When an O atom (bonded to 1 In and 2 Ga; 2.78 Å from the defect) at an O vacancy (charge +2; the missing O was bonded to 1 In, 1 Ga and 1 Zn; nearest metals Ga at 1.7 Å, Zn at 2.4 Å, In at 2.9 Å, Zn at 3.1 Å and In at 3.6 Å) in a-InGaZnO4 (cooling rate 270 K/ps) is calculated with r²SCAN (remark: such values missed their lab check; a learned potential made the glass; the structure isn't a minimum in HSE06), the oxygen-17 quadrupolar coupling C_Q is 4.70 MHz and the quadrupolar asymmetry is 0.34.